DFT results

We ran LAK on r2SCAN geometries on a Ga atom (bonded to 5 O; 3.64 Å from the defect) at an O vacancy holding one H (charge +1; as H on metal; the missing O was bonded to 3 Ga; nearest metals Ga at 1.9 Å, Ga at 1.9 Å, Ga at 2.6 Å, In at 3.2 Å and Ga at 3.3 Å) in In-Ga-O in the amorphous phase (In:Ga at. ratio 1:2) (remark: such values missed their lab check; a learned potential made the glass) and found that its ⁷¹Ga quadrupole coupling C_Q (eQV_zz/h) is -17.3 MHz.